Computed values

Calculations on Sr₂InO₃Cl (space group P4/nmm) with LC-ωPBE yield a theoretical bandgap energy of 8.93 eV. With AM05, we obtain for PdIn (space group Pnma) a theoretical bandgap energy of 0.00 eV. Experiment gives PdIn (B2, Pm-3m) a band gap of 0 eV (a metal, no gap). Calculations on Al₄PAsSb₂ (space group R3m) with SCAN0 yield a theoretical bandgap energy of 1.96 eV. Calculations on NaCuC₂ (space group P4/mmm) with r2SCAN yield a theoretical bandgap energy of 1.06 eV. Calculations on ZrAuAl (space group P6₃/mmc) (-1.5% uniaxial strain along [11-20]) with HSEsol yield a theoretical bandgap energy of 0.00 eV. With PBEsol+D3, we obtain for KLi₂Bi (space group R-3m) a theoretical bandgap energy of 0.20 eV. Calculations on WPd₃ (space group Fmmm) with PBEsol+DMFT yield a theoretical bandgap energy of 0.00 eV. With HSEsol, we obtain for HfNb₂TaC₄ (space group P2/m) a theoretical bandgap energy of 0.00 eV. Calculations on K2CdTe2 (space group Ibam) with CAM-B3LYP yield a theoretical bandgap energy of 5.07 eV. Calculations on behierite (BTaO₄) with HSE06 yield a theoretical bandgap energy of 5.25 eV. With B3PW91, we obtain for CsAlTe₂ (space group C2) (on the lattice of CsGaTe2) a theoretical bandgap energy of 3.41 eV. With HSE06, we obtain for Na2In4I3Cl3 (space group C2) a theoretical bandgap energy of 2.02 eV. Calculations on TlInSe2 (space group R3m) with HSE06 yield a theoretical bandgap energy of 0.87 eV. Experiment gives TlInSe2 (I4/mcm) a band gap of 1.22 eV (single crystal, 300 K, indirect). Calculations on SrNbO₃ (space group R-3c) with r2SCAN yield a theoretical bandgap energy of 0.00 eV. Calculations on CaSWO₆ (space group P3) with r2SCAN yield a theoretical bandgap energy of 3.36 eV. With HSE06, we obtain for Zr4WCr (space group P4/mmm) (on the lattice of Ta4WCr) a theoretical bandgap energy of 0.00 eV. With optB88-vdW, we obtain for ordered BaSn₀.₅Ge₀.₅ (space group Amm2) (+0.75% biaxial strain in the (001) plane) a theoretical bandgap energy of 0.00 eV. Calculations on CdBe₃S₃Se (space group Pmm2) with r²SCAN0 yield a theoretical bandgap energy of 4.47 eV. With HISS, we obtain for Mg2Zn3SSe4 (space group R3m) a theoretical bandgap energy of 3.21 eV. With v2-sregTM, we obtain for TaNi2Al (space group Fm-3m) (-0.5% biaxial strain in the (001) plane) a theoretical bandgap energy of 0.00 eV. In the lab, unstrained TaNi2Al (Heusler, Fm-3m) shows a band gap of 0 eV (a metal, no gap). Calculations on Zn4TeSeCl4 (space group C2/m) with HSE06+D3(BJ) (remark: doubtful: it relaxed to a cell whose proportions differ from the given one's by over 8%) yield a theoretical bandgap energy of 0.28 eV. Calculations on Mg₃Al (space group Pm-3m) with HSE06 yield a theoretical bandgap energy of 0.00 eV. With r²SCANh, we obtain for Ga₅P₂AsSb₂ (space group R3m) a theoretical bandgap energy of 0.36 eV. Calculations on Hf₂SnS₂Se₄ (space group P3m1) (-1% uniaxial strain along [11-20]) with HSE06+D3(BJ) yield a theoretical bandgap energy of 0.83 eV.